formula  symmetry  system  method  remark  maximum stable charge state, q_max [e]  lowest stable defect charge state [e]
Mg1 Se2 Zn1  P-4m2  sodium interstitial defect (Na_i), an ordered alloy  r²SCAN+rVV10 with HSE06 band edges  a lower state may be missing  1  0.00
Al3 Ga1 P4  P-43m  substitutional germanium impurity at the gallium site (Ge_Ga), an ordered alloy  HSE06  a further charge may be stable; this method missed its lab check  1  0.00